Simulation summary

PdTa2S5Se, sheet, +2% uniaxial strain along a shortest lattice vector
functional: PBEsol
resulting in-plane strain in the transverse direction: -0.287 %

HfVSe₄, two-dimensional (2D) nanosheet, +1% uniaxial strain along the shortest lattice vector
functional: PBEsol
resulting in-plane strain in the transverse direction: -0.191 %

As₂S₃, two-dimensional (2D) nanosheet, +1% in-plane uniaxial strain perpendicular to the shortest lattice vector
functional: PBEsol
resulting in-plane strain in the transverse direction: -0.926 %

Hf4ZrS10, sheet, +1% uniaxial strain in its plane, at right angles to a shortest lattice vector
functional: LDA
resulting in-plane strain in the transverse direction: -0.172 %

HfZrSn₂Se₈, two-dimensional (2D) nanosheet, +2.4% uniaxial strain along the shortest lattice vector
functional: PBEsol
resulting in-plane strain in the transverse direction: -0.997 %

Hf₂ZrTaSe₈, two-dimensional (2D) nanosheet, -1% in-plane uniaxial strain perpendicular to the shortest lattice vector
functional: PBEsol
resulting in-plane strain in the transverse direction: 0.198 %

Sb4Se3Te3, sheet, +0.75% uniaxial strain along a shortest lattice vector
functional: PBE
resulting in-plane strain in the transverse direction: -0.188 %

Bi₄SeTe₅, two-dimensional (2D) nanosheet, +1.2% in-plane uniaxial strain perpendicular to the shortest lattice vector
functional: PBEsol
resulting in-plane strain in the transverse direction: -0.286 %

VSnSe₄, two-dimensional (2D) nanosheet, -0.5% in-plane uniaxial strain perpendicular to the shortest lattice vector
functional: PBEsol
resulting in-plane strain in the transverse direction: 0.119 %

TaMoSe₄, two-dimensional (2D) nanosheet, -1% in-plane uniaxial strain perpendicular to the shortest lattice vector
functional: r2SCAN
resulting in-plane strain in the transverse direction: 0.262 %

WS2, sheet, +6% uniaxial strain along a shortest lattice vector
functional: PBE
resulting in-plane strain in the transverse direction: -0.652 %

In6TeSSe4, sheet, +0.8% uniaxial strain in its plane, at right angles to a shortest lattice vector
functional: r2SCAN
resulting in-plane strain in the transverse direction: -0.220 %

TiZr₂S₆, two-dimensional (2D) nanosheet, -1.2% in-plane uniaxial strain perpendicular to the shortest lattice vector
functional: PBEsol
resulting in-plane strain in the transverse direction: 0.244 %

Sb₂OS₂, two-dimensional (2D) nanosheet, +1.2% in-plane uniaxial strain perpendicular to the shortest lattice vector
functional: r2SCAN
resulting in-plane strain in the transverse direction: -0.173 %

Pb₂SSe, two-dimensional (2D) nanosheet, +1% uniaxial strain along the shortest lattice vector
functional: PBEsol
resulting in-plane strain in the transverse direction: -0.639 %

HfSnSe2Te2, sheet, +1% uniaxial strain in its plane, at right angles to a shortest lattice vector
functional: PBE
resulting in-plane strain in the transverse direction: -0.301 %

HfSnSeS₃, two-dimensional (2D) nanosheet, +0.8% in-plane uniaxial strain perpendicular to the shortest lattice vector
functional: PBE
resulting in-plane strain in the transverse direction: -0.132 %

AgBiCl4, sheet, +2% uniaxial strain along a shortest lattice vector
functional: PBEsol
resulting in-plane strain in the transverse direction: -0.869 %

InGaSe2, sheet, +1.6% uniaxial strain along a shortest lattice vector
functional: PBEsol
resulting in-plane strain in the transverse direction: -0.436 %

WNbS3Se, sheet, -1.5% uniaxial strain in its plane, at right angles to a shortest lattice vector
functional: PBE
resulting in-plane strain in the transverse direction: 0.398 %

W₂SSe₃, two-dimensional (2D) nanosheet, +3% in-plane uniaxial strain perpendicular to the shortest lattice vector
functional: r2SCAN
resulting in-plane strain in the transverse direction: -0.582 %

TaWS₄, two-dimensional (2D) nanosheet, +2.25% in-plane uniaxial strain perpendicular to the shortest lattice vector
functional: PBEsol
resulting in-plane strain in the transverse direction: -0.521 %

W₂Se₃Te, two-dimensional (2D) nanosheet, +0.75% in-plane uniaxial strain perpendicular to the shortest lattice vector
functional: PBE
resulting in-plane strain in the transverse direction: -0.133 %

MoReSe4, sheet, +0.75% uniaxial strain along a shortest lattice vector
functional: PBE
resulting in-plane strain in the transverse direction: -0.142 %